{"compound": "VMgO3", "space_group": "Cmcm", "method": "HSE06 hybrid DFT", "calculated electronic gap between occupied and empty levels [eV]": 4.010, "maximum atom-resolved spin moment [μ_B]": 0.793}
{"compound": "CuPtRhNb", "space_group": "I-4m2", "method": "DFT (PBEsol)", "softest optical mode frequency at q = 0 (negative if unstable) [1/cm]": 147.7}
{"compound": "GdMn2Si2", "space_group": "I4/mmm", "system": "(100) surface, 5.8 Å film", "method": "r2SCAN meta-GGA", "remark": "doubtful", "γ_surf [J/m^2]": 1.76}
{"compound": "InAu3Y3Mg2", "space_group": "Cm", "method": "DFT (PBEsol)", "DOS near E_F (about ±0.4 eV) [states/eV per atom]": 0.659}
{"compound": "SnHgAg2S2Te2", "space_group": "C2", "system": "arsenic incorporated on the sulfur sublattice (As_{S}), on 1 of 8 sublattice sites", "method": "r2SCAN meta-GGA", "substitution energy E_sub [eV]": 1.11}
{"compound": "Pb2As3O6Br", "space_group": "P21/m", "method": "DFT (PBEsol)", "calculated maximum gap around the Fermi energy [eV]": 3.145, "calculated electronic gap between occupied and empty levels [eV]": 3.145}
{"compound": "(110) Pd4RhY5 surface", "space_group": "P4/mmm", "system": "slab thickness = 4.9 Å", "method": "HSE06 hybrid DFT", "WF [eV]": 2.93}
{"compound": "Mg2SiO4", "space_group": "Cmc21", "system": "niobium incorporated on the silicon sublattice (Nb_{Si}), on 1 of 6 sublattice sites", "method": "r²SCAN+rVV10", "remark": "doubtful", "calculated maximum gap around the Fermi energy [eV]": 2.393, "experiment": "undoped Mg2SiO4 (forsterite, Pnma): band gap 8.4 eV (single crystal)"}
{"compound": "Al2Zn2Mg", "space_group": "I4/mmm", "system": "silver incorporated on the zinc sublattice (Ag_{Zn}), on 1 of 10 sublattice sites", "method": "DFT (PBEsol)", "substitution energy E_sub [eV]": -0.03}
{"compound": "Sr2PtSn6", "space_group": "P-3m1", "method": "r2SCAN meta-GGA", "volume [A^3/atom]": 27.0}
{"compound": "(100) IrFeCaP2 surface", "space_group": "I-4m2", "system": "slab thickness = 7.8 Å", "method": "PBEsol+DMFT", "calculated electronic band gap [eV]": 0.00}
{"compound": "KN2O2SF5", "space_group": "P21/m", "system": "phosphorus incorporated on the nitrogen sublattice (P_{N}) (2-fold site), on 1 of 8 sublattice sites", "method": "DD-RSH-CAM", "calculated maximum gap around the Fermi energy [eV]": 6.168, "calculated electronic gap between occupied and empty levels [eV]": 6.168}
{"compound": "V6NbTa3Si6", "space_group": "Amm2", "method": "BEEF-vdW", "DOS near E_F (about ±0.4 eV) [states/eV per atom]": 0.683}
{"compound": "(100) α-WB surface", "space_group": "I41/amd", "system": "slab thickness = 4.7 Å", "method": "HSE06 hybrid DFT", "WF [eV]": 4.54}
{"compound": "Sn2ZrHf2S10", "space_group": "Cm", "system": "neutral vacant sulfur site (Vac_{S}) (site 3 of 10), 30-atom host supercell", "method": "HSE06+D3(BJ)", "calculated maximum gap around the Fermi energy [eV]": 0.900, "calculated electronic gap between occupied and empty levels [eV]": 0.191}
{"compound": "AlFeCu2O4", "space_group": "P-3m1", "method": "DFT (PBEsol)", "remark": "doubtful", "softest optical mode frequency at q = 0 (negative if unstable) [1/cm]": 67.39}